Computed values

According to PET-MAD-S 1.6 (machine-learned potential), NbRuIrCu in Pmmm has a formation energy from the elements of -0.21 eV/atom.
According to rev-vdW-DF2, TiSnS4 in C2/m has a formation energy from the elements of -0.92 eV/atom.
According to MACE-MPA-0 (machine-learned potential), cubic Ti2FeIr intermetallic in Fm-3m has a formation energy from the elements of -0.66 eV/atom.
At the HSEsol level, a two-dimensional (2D) nanosheet of lead zinc selenide PbZnSe2 (remark: doubtful) shows an ionization potential of 3.47 eV.
According to SevenNet-0 (machine-learned potential), orthorhombic Co4NiPt intermetallic in Pmn21 (m/n superlattice, m = 2, n = 2) has a formation energy from the elements of -0.02 eV/atom.
At the MACE-MPA-0 (machine-learned potential) level, tetragonal ZrPtCuIn intermetallic in P42/mmc shows an average volume per atom of 17.8 A^3/atom.
At the r²SCAN level, WRh in Pmma shows an electronic density of states near the Fermi level (within about 0.4 eV) of 0.718 states/eV per atom.
According to SevenNet-0 (machine-learned potential), Co2CuAl3 in Cmmm has a compression modulus of 159 GPa.
According to v2-sregTM, Ca2Co2SnSi in P21/m (2 + 2 superlattice) has an electronic density of states near the Fermi level (within about 0.4 eV) of 0.711 states/eV per atom.
According to HSEsol, tetragonal EuFCl in P4/nmm has a total magnetic moment per atom of 2.33 μB per atom.
According to GGA-PBEsol, cubic PtGeTe in P213 has an average volume per atom of 20.3 A^3/atom.
At the GGA-PBEsol level, monoclinic BiPbSnSbO4Cl2 in Cm (m/n superlattice, m = 2, n = 2) shows an average electron effective mass of 0.34 m_0.
At the GGA-PBEsol level, trigonal Ag4PtAu intermetallic in P-3m1 (m/n superlattice, m = 4, n = 4) shows a formation energy from the elements of -0.03 eV/atom.
According to GGA-PBEsol, trigonal cobalt aluminum gallium germanide Co4Al4GaGe in P-3m1 (m/n superlattice, m = 2, n = 2) has an electronic density of states near the Fermi level (within about 0.4 eV) of 0.686 states/eV per atom.
According to CHGNet 0.3.0 (machine-learned potential), tetragonal Hg2SeS in P-4m2 (m/n superlattice, m = 1, n = 1) has a compression modulus of 44 GPa.
Experiment gives WSe2 (P63/mmc) a Young's modulus of 258.6 GPa (monolayer). At the r2SCAN+rVV10 level, 3R-WSe2 shows a Hill shear modulus of 35.83 GPa, an isotropic Young's modulus in the Voigt–Reuss–Hill (VRH) scheme of 87.18 GPa, a c11 of 203.2 GPa, a c12 of 43.07 GPa, a c13 of 13.23 GPa and a c33 of 43.64 GPa.